Simulation summary

We ran hybrid DFT (HSE06) on Mg2LaZn3 in P6/mmm and found that its computed electronic band gap is 0.00 eV. We ran hybrid DFT (HSE06) on magnesium sulfide in I-4m2 (using the MnS cell parameters) and found that its computed electronic band gap is 4.62 eV. When ruthenium diselenide in P42/mnm is calculated with PBEsol+DMFT, the computed electronic band gap is 0.00 eV. Experimentally, RuSe2 (Pa-3) has a band gap of 0.9 eV. When cesium hydrosulfide in P21/m (using the RbHS cell parameters) is calculated with optB88-vdW, the computed electronic band gap is 3.13 eV.